Calculated properties

Ca3Au2Zn4 (C2/m, No. 12)
functional: r2SCAN
electrons per atom (filled shells, Au 5d): 9.8
band centre from the Fermi level (filled shells, Au 5d): -4.79 eV
electrons per atom (filled shells, Zn 3d): 10
band centre from the Fermi level (filled shells, Zn 3d): -7.45 eV

TlAgTiF6 (P3)
functional: r2SCAN
electrons per atom (filled shells, Ti 3d): 1.8
band centre from the valence band top (filled shells, Ti 3d): -4.53 eV
electrons per atom (filled shells, F 2p): 5.6
band centre from the valence band top (filled shells, F 2p): -3.37 eV

Fe2Ni9Ir (P4/mmm, No. 123)
functional: r2SCAN
electrons per atom (filled shells, Fe 3d): 6.6
band centre from the Fermi level (filled shells, Fe 3d): -3.78 eV
electrons per atom (filled shells, Ni 3d): 8.8
band centre from the Fermi level (filled shells, Ni 3d): -2.50 eV
electrons per atom (filled shells, Ir 5d): 8.1
band centre from the Fermi level (filled shells, Ir 5d): -3.56 eV

Zr3Cu2Zn4 (Cccm, No. 66)
functional: r2SCAN
electrons per atom (filled shells, Zr 4d): 3.5
band centre from the Fermi level (filled shells, Zr 4d): -1.90 eV
electrons per atom (filled shells, Cu 3d): 9.7
band centre from the Fermi level (filled shells, Cu 3d): -3.18 eV
electrons per atom (filled shells, Zn 3d): 9.9
band centre from the Fermi level (filled shells, Zn 3d): -7.28 eV

TmAgPb (P-62m)
functional: r2SCAN
electrons per atom (filled shells, Tm 5d): 2.0
band centre from the Fermi level (filled shells, Tm 5d): -2.46 eV
electrons per atom (filled shells, Ag 4d): 9.8
band centre from the Fermi level (filled shells, Ag 4d): -5.31 eV
electrons per atom (filled shells, Pb 6s): 1.5
band centre from the Fermi level (filled shells, Pb 6s): -9.53 eV

Cs6Au2I3Br (C2/m, No. 12)
functional: r²SCAN+rVV10
electrons per atom (filled shells, Br 4p): 5.8
band centre from the valence band top (filled shells, Br 4p): -1.34 eV

ZnIn2Bi (P4/mmm, No. 123)
functional: r²SCAN+rVV10
electrons per atom (filled shells, Bi 6s): 1.9
band centre from the Fermi level (filled shells, Bi 6s): -10.65 eV
electrons per atom (filled shells, Bi 6p): 3.0
band centre from the Fermi level (filled shells, Bi 6p): -2.89 eV

ScZrCSe (P-6m2)
functional: r2SCAN
electrons per atom (filled shells, Sc 3d): 1.8
band centre from the Fermi level (filled shells, Sc 3d): -2.76 eV
electrons per atom (filled shells, Zr 4d): 2.9
electrons per atom (filled shells, C 2p): 3.4
band centre from the Fermi level (filled shells, C 2p): -2.79 eV
electrons per atom (filled shells, Se 4p): 4.7

C7H8ClCuN3O2 (P-1, No. 2)
functional: r²SCAN+rVV10
electrons per atom (filled shells, N 2p): 3.6
band centre from the valence band top (filled shells, N 2p): -5.48 eV
electrons per atom (filled shells, H 1s): 0.7
band centre from the valence band top (filled shells, H 1s): -6.29 eV
electrons per atom (filled shells, Cl 3p): 5.6
band centre from the valence band top (filled shells, Cl 3p): -2.03 eV

CuGe2SiAs4 (Fmm2, No. 42)
functional: r2SCAN
electrons per atom (filled shells, Cu 3d): 9.7
band centre from the Fermi level (filled shells, Cu 3d): -3.44 eV
electrons per atom (filled shells, Ge 4s): 1.5
band centre from the Fermi level (filled shells, Ge 4s): -9.74 eV
electrons per atom (filled shells, Ge 4p): 2.4
electrons per atom (filled shells, Si 3p): 2.4

TlAgBiBr5 (C2/c, No. 15)
functional: r²SCAN+rVV10
electrons per atom (filled shells, Tl 6s): 2.0
band centre from the valence band top (filled shells, Tl 6s): -3.61 eV
electrons per atom (filled shells, Tl 6p): 0.8
electrons per atom (filled shells, Ag 4d): 9.9
band centre from the valence band top (filled shells, Ag 4d): -2.09 eV
electrons per atom (filled shells, Bi 6s): 2.0

HgCdSe2 (P-4m2, No. 115)
functional: r²SCAN+rVV10
electrons per atom (filled shells, Hg 5d): 10
band centre from the valence band top (filled shells, Hg 5d): -6.43 eV
electrons per atom (filled shells, Cd 4d): 10
band centre from the valence band top (filled shells, Cd 4d): -8.10 eV
electrons per atom (filled shells, Se 4p): 5.1
band centre from the valence band top (filled shells, Se 4p): -2.27 eV

V2IrSi2 (P4/mbm)
functional: r2SCAN
electrons per atom (filled shells, V 3d): 4.0
band centre from the Fermi level (filled shells, V 3d): -2.00 eV
electrons per atom (filled shells, Ir 5d): 8.1
band centre from the Fermi level (filled shells, Ir 5d): -3.83 eV
electrons per atom (filled shells, Si 3p): 3.0
band centre from the Fermi level (filled shells, Si 3p): -4.57 eV

ZrTiSb (P4/nmm, No. 129)
functional: r2SCAN
electrons per atom (filled shells, Sb 5p): 3.7
band centre from the Fermi level (filled shells, Sb 5p): -4.01 eV

Sr2Rh4PtSn3 (P-4m2, No. 115)
functional: r2SCAN
electrons per atom (filled shells, Rh 4d): 8.6
band centre from the Fermi level (filled shells, Rh 4d): -2.29 eV
electrons per atom (filled shells, Pt 5d): 9.1
band centre from the Fermi level (filled shells, Pt 5d): -3.07 eV
electrons per atom (filled shells, Sn 5s): 1.5
band centre from the Fermi level (filled shells, Sn 5s): -7.83 eV

ScCoGe2 (Pbam, No. 55)
functional: r2SCAN
electrons per atom (filled shells, Sc 3d): 2.0
band centre from the Fermi level (filled shells, Sc 3d): -2.37 eV
electrons per atom (filled shells, Co 3d): 7.9
band centre from the Fermi level (filled shells, Co 3d): -2.06 eV
electrons per atom (filled shells, Ge 4s): 1.4
band centre from the Fermi level (filled shells, Ge 4s): -8.97 eV